Computed values

KLuPo2 in P63/mmc was studied in DFT-r2SCAN, where its mean electron mass equals 0.46 electron masses.
Li4OI2 in I4/mmm was studied in PET-OMAD-S (machine-learned potential), where its volume equals 17.8 Å³ per atom.
Within rVV10, rhombohedral TaNb3Se8 in R3m, no. 160 is found to have a volume of 22.9 Å³ per atom.
Within DFT-r2SCAN, monoclinic MgPb2SnSe4 in C2/m, no. 12 is found to have a volume of 26.8 Å³ per atom.